First-principles data

Formula	System	Theory	Largest Ag–ligand distance in the first coordination shell [Å]
face-centered cubic metallic silver	(001) plane strained biaxially by +1.5%	DFT (PBEsol)	2.909